DFT results

Formula & Case & Functional & Remark & Result \\
\hline
an isolated pair of neutral C and Ne atoms & lowest electronic state found, spin-unrestricted & scalar-relativistic r²SCAN & - & expectation value of the S² operator with the atoms 2.2 Å apart 2.01; expectation value of the S² operator with the atoms 2.4 Å apart 2.01 \\
isolated neutral Y–Os diatomic system & for the lowest-energy unrestricted determinant found & scalar-relativistic r²SCAN & - & expectation value of the S² operator with the atoms 1.4 Å apart 0.76; expectation value of the S² operator with the atoms 1.5 Å apart 0.76; expectation value of the S² operator with the atoms 1.6 Å apart 0.76; expectation value of the S² operator with the atoms 1.8 Å apart 0.76; expectation value of the S² operator with the atoms 2 Å apart 0.81 \\
an isolated pair of neutral Ge and Cd atoms & lowest electronic state found, spin-unrestricted & scalar-relativistic r²SCAN & - & expectation value of the S² operator with the atoms 0.3 Å apart 2.01; expectation value of the S² operator with the atoms 0.4 Å apart 0.00; expectation value of the S² operator with the atoms 0.45 Å apart 0.00; expectation value of the S² operator with the atoms 0.5 Å apart 0.00; expectation value of the S² operator with the atoms 0.6 Å apart 0.00; expectation value of the S² operator with the atoms 0.7 Å apart 0.00 \\
isolated neutral He–Rh diatomic system & for the lowest-energy unrestricted determinant found & scalar-relativistic r²SCAN & - & expectation value of the S² operator with the atoms 2.2 Å apart 3.75; expectation value of the S² operator with the atoms 2.4 Å apart 3.75; expectation value of the S² operator with the atoms 2.6 Å apart 3.75; expectation value of the S² operator with the atoms 2.8 Å apart 3.75 \\
isolated neutral As–W diatomic system & for the lowest-energy unrestricted determinant found & scalar-relativistic r²SCAN & - & expectation value of the S² operator with the atoms 1.4 Å apart 3.77; expectation value of the S² operator with the atoms 1.5 Å apart 3.76; expectation value of the S² operator with the atoms 1.6 Å apart 3.77; expectation value of the S² operator with the atoms 1.8 Å apart 3.79; expectation value of the S² operator with the atoms 2 Å apart 3.86; expectation value of the S² operator with the atoms 2.2 Å apart 4.12 \\
isolated neutral Al–Ag diatomic system & for the lowest-energy unrestricted determinant found & scalar-relativistic r²SCAN & - & expectation value of the S² operator with the atoms 1.8 Å apart 0.00; expectation value of the S² operator with the atoms 2 Å apart 0.00; expectation value of the S² operator with the atoms 2.2 Å apart 0.00 \\
an isolated pair of neutral C and I atoms & lowest electronic state found, spin-unrestricted & scalar-relativistic r²SCAN & - & expectation value of the S² operator with the atoms 0.2 Å apart 0.75; expectation value of the S² operator with the atoms 0.25 Å apart 0.76; expectation value of the S² operator with the atoms 0.3 Å apart 0.76; expectation value of the S² operator with the atoms 0.35 Å apart 0.76; expectation value of the S² operator with the atoms 0.4 Å apart 3.75; expectation value of the S² operator with the atoms 0.45 Å apart 3.75 \\
an isolated pair of neutral Ti and Ru atoms & lowest electronic state found, spin-unrestricted & scalar-relativistic r²SCAN & - & expectation value of the S² operator with the atoms 0.25 Å apart 0.00; expectation value of the S² operator with the atoms 0.3 Å apart 2.01; expectation value of the S² operator with the atoms 0.35 Å apart 2.01; expectation value of the S² operator with the atoms 0.4 Å apart 2.01; expectation value of the S² operator with the atoms 0.45 Å apart 1.01; expectation value of the S² operator with the atoms 0.5 Å apart 1.01 \\
isolated neutral Y–Tc diatomic system & for the lowest-energy unrestricted determinant found & scalar-relativistic r²SCAN & - & expectation value of the S² operator with the atoms 1.3 Å apart 0.00; expectation value of the S² operator with the atoms 1.4 Å apart 0.00; expectation value of the S² operator with the atoms 1.5 Å apart 0.00; expectation value of the S² operator with the atoms 1.6 Å apart 0.00; expectation value of the S² operator with the atoms 1.8 Å apart 2.01; expectation value of the S² operator with the atoms 2 Å apart 2.03 \\
isolated neutral Ni–Tl diatomic system & for the lowest-energy unrestricted determinant found & scalar-relativistic r²SCAN & - & expectation value of the S² operator with the atoms 1.4 Å apart 0.76; expectation value of the S² operator with the atoms 1.5 Å apart 0.76; expectation value of the S² operator with the atoms 1.6 Å apart 0.76; expectation value of the S² operator with the atoms 1.8 Å apart 0.76; expectation value of the S² operator with the atoms 2 Å apart 0.77; expectation value of the S² operator with the atoms 2.2 Å apart 0.78 \\
isolated neutral Ag–Re diatomic system & for the lowest-energy unrestricted determinant found & scalar-relativistic r²SCAN & - & expectation value of the S² operator with the atoms 1.5 Å apart 6.01; expectation value of the S² operator with the atoms 1.6 Å apart 6.02; expectation value of the S² operator with the atoms 1.8 Å apart 12.03; expectation value of the S² operator with the atoms 2 Å apart 12.04; expectation value of the S² operator with the atoms 2.2 Å apart 12.03; expectation value of the S² operator with the atoms 2.4 Å apart 12.03 \\
an isolated pair of neutral Na and Sb atoms & lowest electronic state found, spin-unrestricted & scalar-relativistic r²SCAN & - & expectation value of the S² operator with the atoms 0.5 Å apart 0.00; expectation value of the S² operator with the atoms 0.6 Å apart 0.00; expectation value of the S² operator with the atoms 0.7 Å apart 0.00; expectation value of the S² operator with the atoms 0.8 Å apart 0.00; expectation value of the S² operator with the atoms 0.9 Å apart 0.00; expectation value of the S² operator with the atoms 1 Å apart 0.00 \\
isolated neutral O–Mn diatomic system & for the lowest-energy unrestricted determinant found & scalar-relativistic r²SCAN & - & expectation value of the S² operator with the atoms 0.4 Å apart 3.75; expectation value of the S² operator with the atoms 0.45 Å apart 0.75; expectation value of the S² operator with the atoms 0.5 Å apart 0.75; expectation value of the S² operator with the atoms 0.6 Å apart 0.75; expectation value of the S² operator with the atoms 0.7 Å apart 0.75; expectation value of the S² operator with the atoms 0.8 Å apart 0.75 \\
an isolated pair of neutral Sc and Hg atoms & lowest electronic state found, spin-unrestricted & scalar-relativistic r²SCAN & - & expectation value of the S² operator with the atoms 1.3 Å apart 3.76; expectation value of the S² operator with the atoms 1.4 Å apart 3.76; expectation value of the S² operator with the atoms 1.5 Å apart 3.76; expectation value of the S² operator with the atoms 1.6 Å apart 3.76; expectation value of the S² operator with the atoms 1.8 Å apart 3.76; expectation value of the S² operator with the atoms 2 Å apart 3.76 \\
an isolated pair of neutral Ge and In atoms & lowest electronic state found, spin-unrestricted & scalar-relativistic r²SCAN & the basis may hold a barely bound electron too tightly & expectation value of the S² operator with the atoms 0.45 Å apart 0.75 \\
isolated neutral He–F diatomic system & for the lowest-energy unrestricted determinant found & scalar-relativistic r²SCAN & - & expectation value of the S² operator with the atoms 1.2 Å apart 0.75; expectation value of the S² operator with the atoms 1.3 Å apart 0.75; expectation value of the S² operator with the atoms 1.4 Å apart 0.75; expectation value of the S² operator with the atoms 1.5 Å apart 0.75; expectation value of the S² operator with the atoms 1.6 Å apart 0.75; expectation value of the S² operator with the atoms 1.8 Å apart 0.75 \\
an isolated pair of neutral C and Ir atoms & lowest electronic state found, spin-unrestricted & scalar-relativistic r²SCAN & - & expectation value of the S² operator with the atoms 0.2 Å apart 0.76; expectation value of the S² operator with the atoms 0.25 Å apart 0.76; expectation value of the S² operator with the atoms 0.3 Å apart 0.76; expectation value of the S² operator with the atoms 0.35 Å apart 0.76; expectation value of the S² operator with the atoms 0.4 Å apart 0.76; expectation value of the S² operator with the atoms 0.45 Å apart 0.76 \\
isolated neutral Ti–Pt diatomic system & for the lowest-energy unrestricted determinant found & scalar-relativistic r²SCAN & - & expectation value of the S² operator with the atoms 0.7 Å apart 2.02; expectation value of the S² operator with the atoms 0.8 Å apart 2.02; expectation value of the S² operator with the atoms 0.9 Å apart 2.02; expectation value of the S² operator with the atoms 1 Å apart 2.02; expectation value of the S² operator with the atoms 1.1 Å apart 2.02; expectation value of the S² operator with the atoms 1.2 Å apart 2.02 \\
isolated neutral Xe–Ir diatomic system & for the lowest-energy unrestricted determinant found & scalar-relativistic r²SCAN & - & expectation value of the S² operator with the atoms 1.5 Å apart 0.76; expectation value of the S² operator with the atoms 1.6 Å apart 0.76; expectation value of the S² operator with the atoms 1.8 Å apart 0.77; expectation value of the S² operator with the atoms 2 Å apart 0.75; expectation value of the S² operator with the atoms 2.2 Å apart 0.76; expectation value of the S² operator with the atoms 2.4 Å apart 0.79 \\
an isolated pair of neutral Sc and La atoms & lowest electronic state found, spin-unrestricted & scalar-relativistic r²SCAN & - & expectation value of the S² operator with the atoms 2.2 Å apart 0.00; expectation value of the S² operator with the atoms 2.4 Å apart 6.19 \\
isolated neutral Ru–In diatomic system & for the lowest-energy unrestricted determinant found & scalar-relativistic r²SCAN & - & expectation value of the S² operator with the atoms 2.4 Å apart 3.85 \\
isolated neutral Co–Se diatomic system & for the lowest-energy unrestricted determinant found & scalar-relativistic r²SCAN & - & expectation value of the S² operator with the atoms 1.2 Å apart 3.76; expectation value of the S² operator with the atoms 1.3 Å apart 0.76; expectation value of the S² operator with the atoms 1.4 Å apart 3.77; expectation value of the S² operator with the atoms 1.5 Å apart 3.77; expectation value of the S² operator with the atoms 1.6 Å apart 3.77; expectation value of the S² operator with the atoms 1.8 Å apart 3.77 \\
an isolated pair of neutral Cu and Pd atoms & lowest electronic state found, spin-unrestricted & scalar-relativistic r²SCAN & - & expectation value of the S² operator with the atoms 0.7 Å apart 0.76; expectation value of the S² operator with the atoms 0.8 Å apart 0.77; expectation value of the S² operator with the atoms 0.9 Å apart 0.78; expectation value of the S² operator with the atoms 1 Å apart 0.78; expectation value of the S² operator with the atoms 1.1 Å apart 0.78; expectation value of the S² operator with the atoms 1.2 Å apart 0.77 \\
isolated neutral B–K diatomic system & for the lowest-energy unrestricted determinant found & scalar-relativistic r²SCAN & - & expectation value of the S² operator with the atoms 0.7 Å apart 2.01; expectation value of the S² operator with the atoms 0.8 Å apart 2.01; expectation value of the S² operator with the atoms 0.9 Å apart 2.01; expectation value of the S² operator with the atoms 1 Å apart 2.02; expectation value of the S² operator with the atoms 1.1 Å apart 2.02; expectation value of the S² operator with the atoms 1.2 Å apart 2.02 \\
an isolated pair of neutral Ni atoms & lowest electronic state found, spin-unrestricted & scalar-relativistic r²SCAN & - & expectation value of the S² operator with the atoms 0.25 Å apart 6.01; expectation value of the S² operator with the atoms 0.3 Å apart 1.01; expectation value of the S² operator with the atoms 0.35 Å apart 0.31; expectation value of the S² operator with the atoms 0.4 Å apart 2.01; expectation value of the S² operator with the atoms 0.45 Å apart 0.00; expectation value of the S² operator with the atoms 0.5 Å apart 2.01 \\
an isolated pair of neutral Na and Sn atoms & lowest electronic state found, spin-unrestricted & scalar-relativistic r²SCAN & - & expectation value of the S² operator with the atoms 2 Å apart 3.75; expectation value of the S² operator with the atoms 2.2 Å apart 3.75; expectation value of the S² operator with the atoms 2.4 Å apart 3.75 \\
isolated neutral Cr–Fe diatomic system & for the lowest-energy unrestricted determinant found & scalar-relativistic r²SCAN & - & expectation value of the S² operator with the atoms 1.1 Å apart 2.01; expectation value of the S² operator with the atoms 1.2 Å apart 2.02; expectation value of the S² operator with the atoms 1.3 Å apart 2.18; expectation value of the S² operator with the atoms 1.4 Å apart 2.16; expectation value of the S² operator with the atoms 1.5 Å apart 2.17; expectation value of the S² operator with the atoms 1.6 Å apart 2.27 \\
isolated neutral Al–P diatomic system & for the lowest-energy unrestricted determinant found & scalar-relativistic r²SCAN & - & expectation value of the S² operator with the atoms 0.125 Å apart 1.00; expectation value of the S² operator with the atoms 0.15 Å apart 2.00; expectation value of the S² operator with the atoms 0.2 Å apart 2.01; expectation value of the S² operator with the atoms 0.25 Å apart 2.01; expectation value of the S² operator with the atoms 0.3 Å apart 2.32; expectation value of the S² operator with the atoms 0.35 Å apart 6.01 \\
isolated neutral Fe–Sn diatomic system & for the lowest-energy unrestricted determinant found & scalar-relativistic r²SCAN & - & expectation value of the S² operator with the atoms 0.3 Å apart 1.00; expectation value of the S² operator with the atoms 0.35 Å apart 2.01; expectation value of the S² operator with the atoms 0.4 Å apart 2.14; expectation value of the S² operator with the atoms 0.45 Å apart 6.01; expectation value of the S² operator with the atoms 0.5 Å apart 2.01; expectation value of the S² operator with the atoms 0.6 Å apart 0.00 \\
isolated neutral N–Cs diatomic system & for the lowest-energy unrestricted determinant found & scalar-relativistic r²SCAN & - & expectation value of the S² operator with the atoms 1.8 Å apart 0.00; expectation value of the S² operator with the atoms 2 Å apart 2.01; expectation value of the S² operator with the atoms 2.2 Å apart 2.01 \\
isolated neutral Pd–Bi diatomic system & for the lowest-energy unrestricted determinant found & scalar-relativistic r²SCAN & - & expectation value of the S² operator with the atoms 1.5 Å apart 3.76; expectation value of the S² operator with the atoms 1.6 Å apart 3.76; expectation value of the S² operator with the atoms 1.8 Å apart 0.76; expectation value of the S² operator with the atoms 2 Å apart 0.76; expectation value of the S² operator with the atoms 2.2 Å apart 0.76; expectation value of the S² operator with the atoms 2.4 Å apart 3.76 \\
isolated neutral Mn–Tl diatomic system & for the lowest-energy unrestricted determinant found & scalar-relativistic r²SCAN & - & expectation value of the S² operator with the atoms 0.3 Å apart 2.00; expectation value of the S² operator with the atoms 0.35 Å apart 0.00; expectation value of the S² operator with the atoms 0.4 Å apart 0.00; expectation value of the S² operator with the atoms 0.45 Å apart 0.00; expectation value of the S² operator with the atoms 0.5 Å apart 0.46; expectation value of the S² operator with the atoms 0.6 Å apart 0.00 \\